When gaseous PdCp(allyl) (name: (allyl)(cyclopentadienyl)palladium) is calculated with ωB97M-V//ωB97X-D3(BJ), the C 2p character of the vertically ionized orbital is 74 %, the Pd 4d character of the vertically ionized orbital is 23 % and the root-mean-square orbital radius r_rms of the electron removed by vertical ionization is 2.0 Å.
We ran ωB97M-V//ωB97X-D3(BJ) on gaseous InMeF2 (name: difluoro(methyl)indium) and found that its C 2p character of the vertically ionized orbital is 51 %, its F 2p character of the vertically ionized orbital is 31 %, its In 5s character of the vertically ionized orbital is 7 % and its root-mean-square orbital radius r_rms of the electron removed by vertical ionization is 1.9 Å.